Simulation summary

compound, case, method, remark, mean ICOHP of the intact back bonds to N before the modification (surface Al bonded to 1 Cl of the added atoms) [eV], mean ICOHP of the intact back bonds to N after the modification (surface Al bonded to 1 Cl of the added atoms) [eV]
HCl/AlN(101̄0) (2.2 molecules nm⁻² adsorbed on the clean surface), 0.93 nm² cell, r2SCAN+rVV10, from a provisional projection, -6.41, -5.43